With r²SCAN on r²SCAN+rVV10 geometries, we obtain for an unsupported (1̄11) nanosheet comprising 6 cationic layers of m-ZrO₂ (P21/c) (clean surfaces, 2 In substituting for Zr and 1 O vacancy per 44 Å² cell, dopants in the central layers) (remark: not checked against measurements) an E_sol(In) per In, bixbyite In₂O₃ absorbed, monoclinic ZrO₂ expelled of 1.002 eV per In and an absolute change on doping in the vacuum-level difference between the two faces of 0.12 eV.

With r²SCAN+rVV10, we obtain for a C atom (in C2H5Al; bonded to 3 H and Al) of reacted AlMe3 (split into C2H5Al (on Ta), H (on Ta) and CH3 (on Ta)) on pristine Ta(110) (adsorbate coverage of 0.81 per nm²) (remark: other products may be lower) a length of the C–H bond of 1.09 Å, a length of the C–Al bond of 1.96 Å and a vertical offset Δz from the highest non-H atom of the pre-adsorption surface of 4.1 Å.

Calculations on a single Sb atom adsorbed on W(110) precovered with a (2×1) half monolayer of O in threefold hollows (without surface reaction) with r²SCAN+rVV10 (remark: this method missed its lab check) yield an energy released on adsorbing a free atom from vacuum (positive if exothermic) of 3.43 eV.

Calculations on the nearest metal to an H on metal at an O vacancy holding one H (charge -1; with two electrons trapped on metals) in In-Ga-Zn oxide (amorphous, 1:1:4 metal atomic ratio) with r²SCAN ΔSCF (remark: not checked against measurements; a learned potential made the glass; without the cell's charged background, about 0.2 eV higher per unit of positive charge; most sites may ionize in a larger cell; some sites include a lasting rearrangement of the glass; most sites are probably less stable than at charge +1) yield a mean Ga 2p core-level binding-energy shift over 5 Ga sites (relative to the Ga mean in the defect-free film) of 0.05 eV, a lowest shift in Ga 2p core-electron binding energy (ΔCEBE) among 5 gallium sites, measured from the gallium mean in the defect-free film of -0.24 eV, a Ga 2p core-level shift (CLS) from the mean Ga 2p BE of the defect-free film, maximum across the 5 sites that are Ga of 0.25 eV, a mean Zn 2p core-level binding-energy shift over 16 Zn sites (relative to the Zn mean in the defect-free film) of 0.18 eV, a lowest shift in Zn 2p core-electron binding energy (ΔCEBE) among 16 zinc sites, measured from the zinc mean in the defect-free film of -0.47 eV and a Zn 2p core-level shift (CLS) from the mean Zn 2p BE of the defect-free film, maximum across the 16 sites that are Zn of 0.61 eV.

Calculations on the reaction IrCl(CO)3* → IrCl(CO)2* + CO* on Al/Ir-terminated IrAl(110) precovered with 7.8 H per nm² (1.02 nm² cell) with harmonic transition-state theory on optB88-vdW//rev-vdW-DF2 (remark: the same calculation in rev-vdW-DF2 missed its lab check on clean surfaces' barriers; a bond is so stretched that an adsorbate may be little more than its pieces; an adsorbed state may be short-lived; the layer rearranges into a higher form than its reference, and a lower one may exist; may be too fast, as any rise to the separated fragments isn't counted; further bonds break past the saddle) yield a log10 of the forward rate coefficient in s⁻¹ at 200 °C of 7.9, a log10 of the forward rate coefficient in s⁻¹ at 300 °C of 8.6 and a log10 of the forward rate coefficient in s⁻¹ at 400 °C of 9.2.

With HSE06 on r²SCAN geometries, we obtain for an O atom (bonded to 3 In; 3.28 Å from the defect) at an O vacancy (charge 0; the missing O was bonded to 4 In; nearest metals In at 1.9 Å, In at 1.9 Å, In at 2.3 Å, In at 2.4 Å and In at 3.8 Å) in non-crystalline In-Zn oxide of metal composition In:Zn = 5:1 (remark: such values missed their lab check; a learned potential made the glass; it may ionize in a larger cell) a ¹⁷O quadrupole coupling constant (C_Q) of 4.46 MHz.

With HSE06 ΔSCF on r²SCAN+rVV10 geometries, we obtain for an N atom (in a molecule with no bond to the surface; bonded to 2 N; accepting an H bond from O) of intact adsorbed benzotriazole on silicon (100) surface (2×1) whose dimers each carry one hydrogen atom and one OH group, with all the groups on the same side of the row (adsorbate coverage of 0.85 per nm²) (remark: not checked against measurements; the surface is metastable, as it has a lower form; less sure, as electrons probably drifted into a level that the hole pulls down) a core-level N 1s binding-energy shift (relative to N bonded to 2 N in gaseous benzotriazole) of -0.31 eV.

Calculations on the reactant complex (RC) for the insertion reaction SiH₃N(CH₃)₂ + SiHCl → CH₃N(CH₃)SiH₂SiH₂Cl in the gas phase (multiplicity: singlet) with PBE0-D3(BJ)//ωB97X-D3(BJ) (remark: not checked against measurements) yield a H_rel (298 K, separated reactants as zero) of -115.8 kJ/mol.

With r2SCAN, we obtain for interstitial C near the interface of SiO2 on the polar faces of 4H-SiC (model 3) (0.9 Å into the amorphous SiO2 from interface 1, the Si face, (0001), of 4H-SiC against SiO2, bonded to 1 C + 1 H at charge +2, bonded to 1 C + 1 H + 1 Si at charge -2) (remark: one site in one model; shallow levels aren't counted; the defect moves or rebonds away from this site) a lowest-formation-energy charge state with the Fermi level at the valence band edge of 4H-SiC of 1 e and a stable defect charge in the n-type limit (EF = E_CBM) of 4H-SiC of 0.00 e.

With rev-vdW-DF2, we obtain for the elementary step NH₃* → NH₂* + H* on RuSi(110) (CsCl structure, Ru/Si termination) precovered with 6.2 N nm⁻² (0.97 nm² surface supercell) (remark: the surface itself rearranges) a nitrogen-hydrogen distance in the activated complex (bond being broken) of 1.48 Å, an abs(ν_imag) at the TS, rigid slab of 1157 cm^-1, a Bader charge on the adsorbate in the transition state (net) of -0.37 e and a zero-point energy correction to the forward activation energy of -0.22 eV.

With PBEsol ΔSCF on r²SCAN geometries, we obtain for a Tc_In center in InP (charge 0, atom: P with 1 Tc at 2.30 Å and 3 In at 2.60 Å, 2.3 Å from the defect) (remark: such values missed their lab check, which had only other elements; one k-point can split like atoms by about 0.3 eV) an EB(P 2p) − EB(P 2p, perfect crystal) of 0.12 eV.

With PBEsol, we obtain for Nb_2 cluster on the clean RuAl(110) surface (energetically preferred flat adsorption geometry) a shortest intracluster Nb–Nb distance of 3.29 Å, a nearest-neighbour distance to surface Ru of 2.25 Å, an overall charge state of the cluster from Bader charge analysis of 0.60 e, a Σm_Hirshfeld over the cluster atoms (spin only) of 0.0 μ_B and a cluster–substrate binding energy excluding the relaxation of the detached cluster (positive = bound) of 12.39 eV.

Calculations on Os migration by the interstitial mechanism in TaSi2 in P6222 with RPBE on r²SCAN geometries (remark: not checked against measurements) yield a migration energy along [001] of 2.08 eV, a migration barrier in all three dimensions of 2.18 eV and a highest saddle-point energy along the Os diffusion path relative to bulk Os of 5.27 eV.

With PBEsol, we obtain for the band of the bend of OH bonded to Ga and In (the 2nd highest in wavenumber of 4 such; one mode per cell) at the reacting site before the step O-H* + MoO2Cl2 → O-MoO2Cl* + HCl on amorphous InGaZnO₄ with 6.9 OH/nm² (1.2 nm² supercell) (remark: not checked against measurements; one small patch, and a learned potential made the glass) a per-cell infrared absorption intensity for light polarized normal to the surface of 6.6 km/mol.

With DD-r²SCAN, we obtain for a S_O center in tetragonal rutile O₂Sn (global-minimum configuration found for each charge state) (remark: not checked against measurements) an Ω_rel at q = 0 of 12.7 Å³, a rate of change of formation energy with (001) in-plane biaxial tensile strain at charge 0 of -221 meV/%, a lowest slope of formation energy vs. tensile strain among defect orientations, uniaxial stress along [100], charge 0 of -67 meV/% and a maximum ∂E_form/∂ε over orientations, uniaxial tension along [100] with lateral relaxation, charge state 0 of -21 meV/%.

With ωB97M-V/SMD//B3LYP-D4, we obtain for the first transition state in the aqueous cleavage of the V-O bond of VO(OH)2-OVO(OH)2 (a cluster model of V2O5) by HF2⁻ (3 further explicit waters, etchant at 1 mol/L, a path on which the metal first binds the new group; at this point: V-F forms and H transfer) a Wiberg bond index (WBI) for the V-O bond to the departing group of 0.55 and a V-F Wiberg bond order (forming bond) of 0.07.

With r²SCAN molecular dynamics, we obtain for the recoil ejection of Mg from the surface of pristine (100) facet of MgO (θ = 25° from the outward normal, φ random over open azimuths, Mg with 5 Mg-O surface bonds sitting 0.04 Å beneath the highest atom, ER = 16.2 eV, 1.41 nm² cell, T = 0 K, one trajectory) a rise in potential energy 5.62 fs into the simulation of 1.30 eV, a rise in potential energy 10.74 fs into the simulation of 3.28 eV, a rise in potential energy 16.34 fs into the simulation of 5.35 eV, a rise in potential energy 22.65 fs into the simulation of 7.17 eV, a rise in potential energy 29.8 fs into the simulation of 8.70 eV and a rise in potential energy 39.22 fs into the simulation of 10.21 eV.

Calculations on interstitial H near the interface of amorphous Al2O3 on bixbyite In2O3(001) (4.9 Å into the amorphous Al2O3 from interface 2, bonded to 1 O at charge +1, bonded to 2 Al at charge -1, Fermi level at the VBM of bixbyite In2O3, against H2 molecules) with HISS (remark: one site in one model; its depth differs with its charge; not checked against measurements) yield an E_f (q = -1) of 5.37 eV.

Calculations on the dissociation of adsorbed SiI₂CH₃ into adsorbed SiICH₃ and adsorbed I on the Si-terminated (021) surface of ZrSi₂ (c < a < b setting) with rev-vdW-DF2 (remark: this method missed its lab check) yield a forward barrier Ea,fwd, referenced to the adsorbed reactant of 0.26 eV.

With LAK on r²SCAN geometries, we obtain for a Ga atom (neighbours O at 1.84, 1.84 and 1.85 Å; H at 1.62 Å; nearest metal Ga at 3.11 Å; 1.62 Å from the defect) at an O vacancy holding one H (charge +1; as H on metal; the missing O was bonded to 1 In and 2 Ga; nearest metals Ga at 1.8 Å, In at 2.2 Å, Ga at 2.5 Å, Ga at 3.4 Å and Ga at 3.8 Å) in amorphous In-Ga-Zn oxide (In:Ga:Zn = 2:3:1) (remark: such values missed their lab check; a learned potential made the glass) a ⁷¹Ga QCC (C_Q) of 8.4 MHz and an asymmetry parameter of the nuclear quadrupole interaction of 0.49.

Calculations on the aqueous cleavage of the Si-O bond of Si(OSiH3)3-OSiH3 (a cluster model of SiO2) by HF with HCl (3 further explicit waters, etchant at 1 mol/L, its parts already together, associative path) with ωB97M-V/C-PCM//B3LYP-D4 (remark: this method missed its lab check) yield a ΔG‡ at 25 °C (maximum rise in G from the reactants or any prior minimum) of 83.1 kJ/mol and a lg(k/s⁻¹) per bond from Eyring theory at 25 °C and c(preassociated etchant) = 1 mol/L of -1.8.

With LAK on r²SCAN geometries, we obtain for an O atom (bonded to 3 Ga at 1.83 to 2.26 Å) in In-Ga-Zn oxide (amorphous, 1:4:1 metal atomic ratio) (defect-free quenched configuration #8) (remark: such values missed their lab check; a learned potential made the glass) a ¹⁷O quadrupole coupling constant (C_Q) of 6.38 MHz.

Calculations on a shorted MIM capacitor with a wurtzite Al₀.₆₇Sc₀.₃₃N(0001) dielectric and Mo(110) electrodes (8 cation planes thick, ordered alloy with zigzag chains of the rarer cation, bcc Mo strained to fit the film, abrupt single-domain model, with Nb in place of the metal of the electrode's first plane at its top interface, polarized away from the top interface, planes counted from the interface that the polarization points away from) with r²SCAN+rVV10 (remark: not checked against measurements) yield an out-of-plane polar shift between the cation and anion sublattices at cation layer 7 of 0.53 Å and an out-of-plane polar shift between the cation and anion sublattices at cation layer 8 of 0.56 Å.

Calculations on interstitial oxygen near the interface between amorphous Al₂O₃ and the underlying amorphous In₃GaZn₂O₈ (defect 2.8 Å deep in amorphous In₃GaZn₂O₈ from interface 1, attached to 1 In, 1 O and 1 Zn when its charge is +2, to 1 Al, 2 In and 1 Zn when it is -2) with HSE06 (remark: one site in one model; a metastable level; the glass itself may hold the carrier; its depth differs with its charge; this method missed its lab check; includes rebonding) yield a charge transition level above the a-In₃GaZn₂O₈ VBM for -1 → -2, at the fixed geometry of the initial charge state of 3.00 eV, an E_relax after vertical transition (-1 → -2) of 2.26 eV and a ΔQ (-1/-2) of 11.9 amu^½ Å.

Calculations on HBr adsorbed on β-Si₃N₄(0001) bearing 6.0 Si–H bonds and 6.0 NH groups per nm² (molecular adsorption, coverage 0.67 nm⁻²) with r²SCAN+rVV10 (remark: at best metastable, as a reacted form is lower in r2SCAN+rVV10) yield a closest H···N hydrogen-bonding contact, adsorbate Br-H as donor of 1.78 Å and a largest change in Br-H bond length on adsorption of 0.069 Å.

Calculations on the Si_Al-V_Al associate in AlN (N↑ − N↓ equivalent to 3 μB at q = +1 and 2 μB at q = 0) with HISS (remark: the spin is unsure; from an extrapolated curve; such barriers missed their lab check, and real ones can be far lower) yield an Eb,p (classical, CC diagram, q = 0 before capture) of 0.38 eV.

Calculations on a Zn atom (bonded to 4 O; 2.41 Å from the defect) at interstitial H (charge +1; as a hydroxyl; nearest metals Zn at 2.2 Å, Zn at 2.4 Å, Ga at 2.4 Å, In at 2.7 Å and Zn at 2.8 Å) in In-Ga-Zn oxide (amorphous, 1:3:6 metal atomic ratio) with r2SCAN (remark: not checked against measurements; a learned potential made the glass; without the cell's charged background, about 0.2 eV higher per unit of positive charge; with the core hole its sign may differ) yield a Zn 1s BE shift (initial state only) vs. mean Zn BE of the defect-free film of 0.18 eV and an initial-state zinc 1s core-electron binding energy minus that of the same atom without the defect of 0.10 eV.

With optB88-vdW//rev-vdW-DF2, we obtain for SiIOCH(CH₃)₂ on Si/Ti-terminated Ti₅Si₃(0001) (remark: the same calculation in rev-vdW-DF2 missed its lab check; the program warned about an electronic state) a ΔE_form against gas-phase CH₄, H₂O, SiH₄, HI and H₂ of -2.09 eV.

Calculations on Gd-substituted polar orthorhombic HfO₂ with Gd on 12.5% of cation sites and 3.12% of the O sites vacant to compensate it (-2% biaxial strain relative to the polar phase's (111) plane, lowest-energy orientation for this phase, one Hf₂₈Gd₄O₆₂ SQS cell) with LDA (remark: not checked against measurements) yield an energy above the polar Pca2_1 film of -0.3 meV per formula unit.

Calculations on an Be atom inserted into amorphous Ti₄₂Si₈N₅₀ (relaxation started from the biggest holes in the network, averaged over sites) with PBEsol on r²SCAN geometries (remark: not checked against measurements; a learned potential made the glass) yield a solution energy referenced to bulk Be of -0.72 eV.

With rev-vdW-DF2//r²SCAN+rVV10, we obtain for the reaction Hf* + 4 F* + Sn(acac)2(g) → Hf vacancy + HfF3(acac)(g) + SnF(acac)(g) at a top Hf atom (originally bonded to 6 F) on HfF₄(1̄11) slab (surface unit cell of 1.78 nm²) (remark: r2SCAN+rVV10 missed its lab check on which materials etch) an overall reaction energy, normalised to the number of atoms removed of 1.91 eV.

Calculations on Sn on Ga's site next to a vacancy of O in β-Ga2O3 in C2/m (on the Ga site with 4 O neighbours at a mean 1.84 Å and the O site with 3 Ga neighbours at a mean 1.91 Å, net spin 1 μB at charge +2 and 0 μB at charge +1, in a metastable form at charge +2) with HSE06 (remark: one charge is never the lowest (negative U); the pair isn't bound at some charges) yield a (2+/+) charge transition level above the VBM of 1.13 eV and a (2+/+) charge transition level below the CBM of 3.08 eV.